Within HSE06 hybrid DFT, Sn on In's site next to interstitial H in bixbyite In2O3 in Ia-3 is found to have a total magnetization for charge state q = +2 of 0 μ_B.